DFT results

Gd at the Al position in Al<sub>7</sub>BN<sub>8</sub> (Cm) (ordered alloy, Wyckoff position 4b, coordinated by 4 N at an average distance of 1.90 Å) was studied in r2SCAN with HSE06 band edges (remark: the carriers may be the host's own; the host's gap may be too narrow; 4f levels left out), where its transition level above valence band (+2/0) equals 0.77 eV, its transition level below conduction band (+2/0) equals 4.32 eV, its transition level above valence band (0/-1) equals 4.36 eV and its transition level below conduction band (0/-1) equals 0.73 eV.

The Au interstitial in YAG (yttrium aluminium garnet) (Ia-3d) was studied in hybrid DFT (HSE06) (remark: a lower state may be missing; spin-orbit coupling matters here, and is left out; less sure for a partly filled d or f shell; the host's gap may be too narrow; this method missed its lab check), where its transition level above valence band (+3/+1) equals 1.67 eV, its transition level below conduction band (+3/+1) equals 4.61 eV, its transition level above valence band (+1/-1) equals 4.56 eV and its transition level below conduction band (+1/-1) equals 1.73 eV.

Ca_i in amorphous La<sub>2</sub>Si<sub>2</sub>O<sub>7</sub> (average of the lowest-energy sites of the cells) was studied in PBEsol on r2SCAN geometries (remark: not checked against measurements; a learned potential made the glass; a charge between them is left out, as it didn't stay on the guest), where its transition level above valence band (+2/0) equals 3.59 eV.

Within r2SCAN with HSE06 band edges, As at the O position in hexagonal germanium oxide (remark: not converged with the cell's size; an unsure finite-size correction; the host's gap may be too narrow; this method missed its lab check) is found to have a transition level above valence band (+5/+3) of 1.63 eV and a transition level below conduction band (+5/+3) of 3.86 eV.

The F interstitial paired with F at the O position in indium gallium zinc oxide (P2/m) (cation-ordered cell, O site with 2 Ga + 2 Zn neighbours and average bond length 1.99 Å, M = 1 μB at charge +1, M = 0 μB at charge 0) was studied in HISS (remark: this method missed its lab check), where its transition level above valence band (+1/0) equals 0.91 eV and its transition level below conduction band (+1/0) equals 3.13 eV.

Within r2SCAN+rVV10 with HSE06 band edges, Nb at the Al position in ordered Ga<sub>0.5</sub>Al<sub>0.5</sub>Sb (P-4m2) (chemically ordered alloy) (remark: spin-orbit coupling matters here, and is left out; less sure for a partly filled d or f shell; a charge may not be stable) is found to have a transition level above valence band (+1/0) of 0.10 eV and a transition level below conduction band (+1/0) of 0.99 eV.

Within hybrid DFT (HSE06), interstitial Cr in zinc-blende ZnS (F-43m) (remark: a lower state may be missing; less sure for a partly filled d or f shell; the host's gap may be too narrow; this method missed its lab check) is found to have a transition level above valence band (+2/+1) of 1.04 eV and a transition level below conduction band (+2/+1) of 2.34 eV.

an extra Au atom in hydrogenated amorphous silicon carbonitride (SiCN:H) with 39% H (mean over cells' lowest sites) was studied in PBEsol on r2SCAN geometries (remark: not checked against measurements; the glass is a bond-switching model), where its transition level above valence band (+1/-1) equals 1.34 eV.

Within dielectric-dependent range-separated hybrid r2SCAN, free-standing 2H-MoSe<sub>2</sub> monolayer with Hf at the Se site (remark: such values missed their lab check) is found to have a transition level above valence band (+1/0) of 0.50 eV, a transition level below conduction band (+1/0) of 1.94 eV and a transition level relative to the vacuum level (+1/0) of -5.49 eV.

Within hybrid DFT (HSE06), As at the Si position paired with Al at the Si position in alpha-quartz silicon(IV) oxide (P3<sub>2</sub>21) (spin magnetic moments of 1 and 0 μB in charge states -1 and -2, respectively) (remark: one charge is never the lowest (negative U); the pair isn't bound at some charges) is found to have a transition level above valence band (-1/-2) of 5.41 eV and a transition level below conduction band (-1/-2) of 2.41 eV.

Within DD-RSH-CAM, C at the S position in ordered GeSe<sub>0.25</sub>S<sub>0.75</sub> (P-1) (ordered-alloy cell, site 2i, Ge coordination number 3, mean interatomic distance to these Ge atoms 2.43 Å) (remark: a charge may not be stable) is found to have a transition level above valence band (+4/0) of 0.07 eV, a transition level below conduction band (+4/0) of 1.50 eV, a transition level above valence band (0/-1) of 0.26 eV, a transition level below conduction band (0/-1) of 1.31 eV, a transition level above valence band (-1/-2) of 0.48 eV and a transition level below conduction band (-1/-2) of 1.09 eV.

A Mg vacancy in periclase (magnesium monoxide) (spin magnetic moments of 3 and 2 μB in charge states +1 and 0, respectively) was studied in hybrid DFT (HSE06), where its transition level above valence band (+1/0) equals 0.33 eV and its transition level below conduction band (+1/0) equals 6.21 eV.

Co at the Al position in wurtzite aluminium nitride (spin magnetic moments of 3 and 2 μB in charge states -1 and -2, respectively) was studied in HISS (remark: this method missed its lab check), where its transition level above valence band (-1/-2) equals 6.07 eV and its transition level below conduction band (-1/-2) equals 0.54 eV.

Within hybrid DFT (HSE06), Hf on In's site next to N on O's site in bixbyite In2O3 (Ia-3) (in its lowest form at each charge) (remark: the pair may not be bound; its two charges lie on unlike sites or axes; not checked against measurements) is found to have a transition level above valence band (+2/+1) of 1.43 eV, a pressure coefficient of the transition level's height above the valence band (+2/+1) of -14 meV/GPa and a pressure coefficient of the transition level's depth below the conduction band (+2/+1) of 51 meV/GPa.

Ge at the Zr position paired with C at the O position in baddeleyite (zirconium oxide) (charge-state-specific ground-state geometry) was studied in hybrid DFT (HSE06) (remark: not checked against measurements), where its transition level above valence band (+4/+2) equals 2.56 eV, its pressure coefficient of the transition level's height above the valence band (+4/+2) equals -4 meV/GPa and its pressure coefficient of the transition level's depth below the conduction band (+4/+2) equals 0 meV/GPa.

Within r2SCAN+rVV10 with HSE06 band edges, the B interstitial in aluminium antimonide (F-43m) (remark: a charge may not be stable; a lower state may be missing; spin-orbit coupling matters here, and is left out) is found to have a transition level above valence band (-1/-2) of 1.62 eV and a transition level below conduction band (-1/-2) of 0.13 eV.

Within HISS, N at the O position in A-type lanthanum(III) oxide (spin state with total moment 0 μB for defect charge +7 and 1 μB for defect charge +6, metastable form of the defect at charge +7) (remark: it has rearranged away from the named sites; one charge is never the lowest (negative U); an unsure charge correction; the host itself traps this carrier about as well; this method missed its lab check) is found to have a transition level above valence band (+7/+6) of 0.39 eV and a transition level below conduction band (+7/+6) of 5.50 eV.

Within HISS, the N interstitial in ordered Hf<sub>0.5</sub>Zr<sub>0.5</sub>O<sub>2</sub> (Pc) (spin state with total moment 1 μB for defect charge +4 and 0 μB for defect charge +3, metastable form of the defect at charge +3) (remark: one charge is never the lowest (negative U); an unsure charge correction; the host itself traps this carrier about as well; this method missed its lab check) is found to have a transition level above valence band (+4/+3) of 1.14 eV and a transition level below conduction band (+4/+3) of 5.35 eV.

Cu at the Al position in ordered AlSb<sub>0.125</sub>As<sub>0.875</sub> (F-43m) (ordered alloy, 16e Wyckoff site, mixed As3Sb1 coordination shell, average bond length 2.49 Å) was studied in r2SCAN with HSE06 band edges + a polaron self-interaction correction (remark: less sure for a partly filled d or f shell; this method missed its lab check), where its transition level above valence band (-1/-2) equals 1.42 eV and its transition level below conduction band (-1/-2) equals 0.23 eV.

free-standing 2H-MoTe<sub>2</sub> monolayer with Ga at the Mo site was studied in hybrid DFT (HSE06) (remark: such values missed their lab check), where its transition level above valence band (+1/0) equals 0.25 eV, its transition level below conduction band (+1/0) equals 1.32 eV, its transition level relative to the vacuum level (+1/0) equals -4.97 eV, its transition level above valence band (0/-1) equals 0.83 eV, its transition level below conduction band (0/-1) equals 0.73 eV and its transition level relative to the vacuum level (0/-1) equals -4.38 eV.

Within HISS, an Al vacancy in zinc blende aluminium arsenide (spin state with total moment 2 μB for defect charge +1 and 3 μB for defect charge 0, metastable form of the defect at charge +1) (remark: the same atoms are lower as another defect; may be a broken-symmetry spin state; the spin is unsure; this method missed its lab check) is found to have a transition level above valence band (+1/0) of 0.30 eV and a transition level below conduction band (+1/0) of 2.08 eV.

Mg on Si's site next to a vacancy of Si in 4H-SiC (P63mc) (on the quasi-cubic site of Si and the quasi-cubic site of Si, net spin 1 μB at charge +1 and 0 μB at charge 0) was studied in DFT (r2SCAN) (remark: the spin is unsure; may be a broken-symmetry spin state; the same atoms are lower as another defect; this method missed its lab check), where its transition level above valence band (+1/0) equals 0.08 eV and its transition level below conduction band (+1/0) equals 2.53 eV.

O interstitial in 5:1:3 (In:Ga:Zn) amorphous In-Ga-Zn oxide (site whose relaxed q = 0 state is a peroxy group, bonds in Å: first O to Zn 2.03, In 2.18 and In 2.65, second O to In 2.10 and 2.16) was studied in DFT (r2SCAN) (remark: a learned potential made the glass; not checked against measurements, and a related check on crystals missed; one site in one model), where its transition level above valence band (0/-2) equals 0.61 eV.

Within DD-r2SCAN, the Cu interstitial paired with La at the Hf position in monoclinic hafnium dioxide (charge-state-specific ground-state geometry) (remark: not checked against measurements) is found to have a transition level above valence band (+2/+1) of 1.22 eV, a pressure coefficient of the transition level's height above the valence band (+2/+1) of -8 meV/GPa and a pressure coefficient of the transition level's depth below the conduction band (+2/+1) of 16 meV/GPa.